When ordered In0.75Al0.25Sb0.25P0.5As0.25 (Ima2) ((001) in-plane biaxial strain of +2%) is calculated with DFT-HSE06, the volume per atom is 27.6 Å3/atom.
When Cs4BeAsP (R3m) is calculated with DFT-r2SCAN, the volume per atom is 42.2 Å3/atom.